We ran r2SCAN+rVV10 on a wurtzite-type Zn$_{0.67}$Mg$_{0.33}$O(0001) capacitor with Ir-terminated IrAl(001) electrodes at zero bias (8 cation planes thick, ordered alloy with zigzag chains of the rarer cation, CsCl-type IrAl strained to fit the film, abrupt single-domain model, at the interface that the polarization points toward) (remark: not checked against measurements; the electrode is strained by up to 6.2%) and found that its areal density of Zn(film)–Ir(electrode) contacts is 20.8 per nm², its smallest interatomic separation between film-side Zn and electrode-side Ir is 2.61 Å, its mean interfacial bond length between film Zn and electrode Ir is 2.78 Å, its areal density of Mg(film)–Ir(electrode) contacts is 9.8 per nm², its smallest interatomic separation between film-side Mg and electrode-side Ir is 2.77 Å and its mean interfacial bond length between film Mg and electrode Ir is 2.93 Å.